Task: estimate the PBE+D3(BJ) result for CdSnAs2 (R3m) (on the lattice of PbSnAs2).
Answer: mean distance to the nearest neighbour 2.557 Å and mean distance from the Cd site to its 3 nearest neighbours 2.463 Å